We ran LAK on r2SCAN geometries on an In atom (neighbours O at 2.08, 2.16, 2.21, 2.25, 2.25 and 2.35 Å; nearest metal Ga at 3.09 Å; 4.0 Å from the defect) at an O vacancy with one H 2.1 Å away (charge 0; as H on metal; the missing O was bonded to 2 In and 1 Zn; the metals nearest to the vacant site are In at 2.1 Å, In at 2.1 Å, Zn at 2.4 Å, Zn at 3.6 Å and Zn at 3.6 Å) in amorphous InGaZnO4 of low density (5.53 g/cm³) (remark: a learned potential made the glass; the structure isn't a minimum in HSE06; it may ionize in a larger cell; this form is never the stable one in HSE06) and found that its site-projected s spin magnetisation (PAW sphere) is 0.002 electrons, its atomic p spin population (PAW sphere) is -0.001 electrons and its d spin density integrated over the atom's PAW sphere is 0.000 electrons.